DFT results

r²SCAN+U run on CaPbCu2F8 (I-4) finished: magnetic moment = 0.00 μB per atom
r²SCAN run on CuNiGdSi2 (#119) finished: magnetic moment = 0.00 μB per atom